r2SCAN+D3(BJ) run on ZrTiS4 (P2/m) finished: volumetric mass density = 3.549 g/cm^3, average nearest-neighbor distance = 2.457 Å, lattice parameter a = 5.752 Å, b lattice parameter = 3.543 Å, unit-cell edge length c = 6.138 Å, interaxial angle β in the conventional cell = 90.10 °
r2SCAN run on SSeTi2 (No. 187), 1 + 1 superlattice finished: volumetric mass density = 5.373 g/cm^3, average nearest-neighbor distance = 2.516 Å, lattice parameter a = 3.341 Å, unit-cell edge length c = 6.610 Å, avg. distance from Se to its 6 NNs = 2.590 Å, avg. distance from S to its 6 NNs = 2.491 Å
r2SCAN run on AlGa (No. 38), 3 + 3 superlattice finished: volumetric mass density = 4.557 g/cm^3, average nearest-neighbor distance = 2.716 Å, lattice parameter a = 9.007 Å, b lattice parameter = 2.807 Å, unit-cell edge length c = 8.363 Å, avg. distance from Ga to its 8 NNs = 2.806 Å
PBEsol run on CoFeRu4Sc6 (No. 123), 2 + 2 superlattice finished: volumetric mass density = 7.016 g/cm^3, average nearest-neighbor distance = 2.714 Å, lattice parameter a = 3.147 Å, unit-cell edge length c = 37.69 Å, avg. distance from Co to its 8 NNs = 2.701 Å, avg. distance from Fe to its 8 NNs = 2.723 Å
r2SCAN run on CaPd2SiSn (No. 107) finished: volumetric mass density = 6.671 g/cm^3, average nearest-neighbor distance = 2.630 Å, lattice parameter a = 4.345 Å, unit-cell edge length c = 10.54 Å, avg. distance from Sn to its 5 NNs = 2.666 Å
r2SCAN run on vanadium dioxide(R) finished: volumetric mass density = 4.722 g/cm^3, average nearest-neighbor distance = 1.910 Å, lattice parameter a = 4.540 Å, unit-cell edge length c = 2.830 Å, avg. distance from V to its 6 NNs = 1.916 Å; vs experimental value: density = 4.65 g/cm³ (tetragonal, theoretical density), a = 4.556, c = 2.86 Å (rutile, high-temperature form)
r2SCAN run on In2NiPdPt2Y2 (No. 156), 1 + 1 superlattice finished: volumetric mass density = 10.18 g/cm^3, average nearest-neighbor distance = 2.772 Å, lattice parameter a = 4.521 Å, unit-cell edge length c = 8.872 Å, avg. distance from Pd to its 11 NNs = 2.952 Å, avg. distance from Ni to its 11 NNs = 2.886 Å
r2SCAN run on ZrNb2N (P4/nmm) finished: volumetric mass density = 7.858 g/cm^3, average nearest-neighbor distance = 2.321 Å, lattice parameter a = 3.314 Å, unit-cell edge length c = 11.20 Å, mean nearest-neighbour (NN) separation for niobium = 2.469 Å